Computed values

Crystal; Symmetry; Case; Theory; Remark; Result
Rh8Al; I4/mmm, no. 139; neutral B interstitial, 27-atom supercell, Rh-rich conditions; DFT (PBEsol); -; defect formation enthalpy ΔHf 0.0 eV
FrRbSb3; Fmmm, no. 69; neutral missing Sb atom (site 1 of 2), 30 atoms per supercell, pure elements as reference; DFT (PBEsol); -; defect formation enthalpy ΔHf 1.1 eV
Hf6CoZn2; P-62m; -; DFT (PBEsol); -; "elastic stiffness constant C33 180.2 GPa; elastic stiffness constant C44 41.91 GPa; ν (Hill average) 0.333"
Mo3S5Te; -; sheet; DFT (PBEsol); -; "unit-cell parameter a 3.200 Å; unit cell dimension b 16.52 Å; vertical distance between the top and bottom atoms 3.538 Å"
BaCaCdPAs; Cmc21; (100) surface, 6.5 Å film; hybrid DFT (HSE06); -; calculated E_gap 1.0 eV
LaAuGa2; R-3m, no. 166; -; hybrid DFT (HSE06); -; electronic density of states near the Fermi level (within about 0.4 eV) 0.372 states/eV per atom
Na2TlPO4; I-42m, no. 121; (100) surface plane, film thickness 5.6 Å; DFT (PBEsol); -; calculated E_gap 3.1 eV
Bi2SSe2; Pnma, no. 62; (001) surface plane, film thickness 17.3 Å; MS0; doubtful: it includes the strain energy of another functional's geometry; surface formation energy 0.2 J/m^2
BiGaTeO6; P312, no. 149; Ge substituting for Ga, 1/6 substitution; DFT (PBEsol); -; substitution energy 1.7 eV
HoAgTe2; P-421m, no. 113; (100) surface plane, film thickness 3.5 Å; DFT (PBEsol); -; "electronic density of states near the Fermi level (within about 0.2 eV) 0.912 states/eV per atom; spin polarization near the Fermi level -52.54 %; highest spin moment of any atom 3.527 μB"
Cs2Fe4SbP3; Amm2; -; AM05; -; electronic density of states near the Fermi level (within about 0.4 eV) 0.989 states/eV per atom
Pd4Au3Al; I4/mmm, no. 139; (100) surface plane, film thickness 10.2 Å; DFT (PBEsol); -; vacuum work function 5.2 eV
BaSr2Fe2O6; I4/mmm; (101) surface, 11.3 Å film; DFT-LDA; "not the ground state; doubtful"; vacuum work function 3.3 eV
Ca2Ni; Cmcm; (001) surface, 4.0 Å film; HISS; -; electronic density of states near the Fermi level (within about 0.2 eV) 0.593 states/eV per atom
ordered SnSi1.5Ge1.5C; I-4m2, no. 119; (100) surface plane, film thickness 3.7 Å; DFT (PBEsol); -; "average nearest-neighbor distance ⟨dNN⟩ 2.220 Å; film thickness (nucleus to nucleus) 4.082 Å; shortest interatomic contact 1.793 Å"
SrZrAs2O8; C2/m, no. 12; -; PBE0-1/3; -; bulk modulus K 56 GPa
Mg4IrPdIn2; P-6m2; (11-20) surface, 11.5 Å film; DFT-LDA; -; electronic density of states near the Fermi level (within about 0.2 eV) 0.563 states/eV per atom
ordered LiGaSe0.5S1.5; C2, no. 5; -; hybrid DFT (HSE06); -; "average distance from S to its 4 nearest neighbors 2.361 Å; average distance from Se to its 4 nearest neighbors 2.464 Å"
Ta2W4Mo; Cm, no. 8; neutral missing W atom (site 1 of 4), 28 atoms per supercell; hybrid DFT (HSE06); -; electronic density of states near the Fermi level (within about 0.4 eV) 0.465 states/eV per atom
SrPb2I6; C2/m, no. 12; -; hybrid DFT (HSE06); -; average electron effective mass 0.38 m₀
V5GaGe2; C2/c, no. 15; neutral Ge-on-vanadium antisite (6-fold site), 32 atoms per supercell, pure elements as reference; r2SCAN+SOC; doubtful: it includes the strain energy of another functional's geometry; defect formation enthalpy ΔHf 1.9 eV
MgCdZnO3; P-4m2, no. 115; N substituting for O (next to 2 Cd and 2 Zn), 1/24 substitution; PBEsol+D3(BJ); -; "net spin magnetic moment per cell 1 μB; highest spin moment of any atom 0.571 μB"
TaAuAg; P4/nmm, no. 129; -; hybrid DFT (HSE06); -; calculated E_gap 0.0 eV
CdHg2SSe2; Cmc21, no. 36; (100) surface plane, film thickness 19.2 Å; DFT (r2SCAN); -; electron affinity χ 5.0 eV